{"compound": "Cd2SePo", "space_group": "I-42d", "method": "r2SCAN-L", "average volume per atom [Å^3/atom]": 33.7}
{"compound": "Mg2Sn3ZnO6", "space_group": "Pm", "system": "neutral magnesium monovacancy (V_Mg) (site 2 of 2), 24-atom cell, from the pure elements", "method": "HSE06+D3(BJ)", "remark": "doubtful: it includes the strain energy of another functional's geometry", "formation energy [eV]": 5.99}
{"compound": "SnGe11", "space_group": "Pmm2", "system": "neutral Sn-on-Ge antisite (site 5 of 7), 24-atom cell, Ge-rich", "method": "mBEEF", "remark": "doubtful: it includes the strain energy of another functional's geometry", "formation energy [eV]": -0.13}
{"compound": "NaLiCaBr4", "space_group": "Cm", "method": "PBEsol+D3(BJ)", "K_0 [GPa]": 25}
{"compound": "RuCoCu2Al6", "space_group": "P3m1", "system": "neutral H interstitial, 30-atom cell, from the pure elements", "method": "optB88-vdW", "remark": "doubtful: it includes the strain energy of another functional's geometry", "formation energy [eV]": 0.20}
{"compound": "Au2BrI", "space_group": "P42cm", "system": "sheet, 4 layers", "method": "optB88-vdW", "remark": "doubtful", "ionization potential [eV]": 3.66}
{"compound": "Cu8GaSiGe", "space_group": "Imm2", "method": "DFT (PBEsol)", "average volume per atom [Å^3/atom]": 12.4}
{"compound": "Cd2BiAsO6", "space_group": "Cmc21", "system": "neutral cadmium self-interstitial (Cd_i), 40-atom cell, from the pure elements", "method": "DFT-LDA", "remark": "doubtful: it includes the strain energy of another functional's geometry", "formation energy [eV]": 2.18}
{"compound": "ScGaAl", "space_group": "Pnma", "system": "(010) surface, 8.1 Å film", "method": "PET-MAD-S 1.6 (machine-learned potential)", "surface energy per unit area [J/m2]": 1.45}
{"compound": "VAl12", "space_group": "Im-3", "system": "(001) surface, 3.8 Å film", "method": "r2SCAN meta-GGA", "total magnetic moment per atom [μB/atom]": 0.29}
{"compound": "ordered Hf0.5Zr1.5Pd", "space_group": "P4mm", "system": "platinum replacing palladium (Pt_Pd) (next to 8 Zr), 1 in 8", "method": "r2SCAN meta-GGA", "ΔE_sub [eV]": -0.90}
{"compound": "CsRb2CrF6", "space_group": "Fm-3m", "method": "PBEsol+SOC", "total magnetic moment per atom [μB/atom]": 0.30}